compound  system  theory  remark  ΔE relative to the polar Pca2_1 film [meV per formula unit]
N-doped tetragonal (P42/nmc) Hf0.5Zr0.5O2 with N on 3.12% of anion sites and charge-compensating O vacancies on 1.56% of O sites  0% biaxial strain relative to the polar phase's (111) plane, lowest-energy orientation for this phase, one Hf16Zr16O61N2 SQS cell  r²SCAN+rVV10  this method missed its lab check  28.4
La/Nb co-substituted Pca2₁ ZrO2 (La on 6.25% of cation sites, Nb on 6.25% of cation sites)  -2% biaxial strain relative to the polar phase's (001) plane, lowest-energy orientation for this phase, one Zr28La2Nb2O64 SQS cell  r²SCAN+rVV10  not checked against measurements  -21.5
ZrO2, tetragonal, S.G. P42/nmc  -1% biaxial strain relative to the polar phase's (101) plane, lowest-energy orientation for this phase  LDA  the same calculation in r2SCAN+rVV10 missed its lab check  10.1
polar Pca2₁ ZrO2 with anion-site N at 3.12% and charge-compensating O vacancies at 1.56% of the O sites  coherent with the polar phase's (001) plane at -2% biaxial strain, in its own energetically preferred orientation, Zr32O61N2 simulation cell  r²SCAN+rVV10  not checked against measurements  -26.3